Computed values

r2SCAN meta-GGA gives tellurium(VI) oxide (TeO₃) in #182 an electron density of states mass of 0.24 m_e, an effective density of conduction states at 300 K of 2.9e+18 per cm³, a hole mass of 3.8 m_e, a hole density of states mass of 7.9 m_e, an effective density of valence states at 300 K of 5.5e+20 per cm³ and a distance to the next valence band of 0.00 eV.

r2SCAN meta-GGA predicts that BaNbF₆ in #166 has a quadrupole coupling size (Nb) of 143 MHz, a highest NQR line (Nb) of 23.8 MHz, a field gradient Vzz (F) of 4.53 ×10²¹ V/m² and a field gradient's asymmetry (F) of 0.04.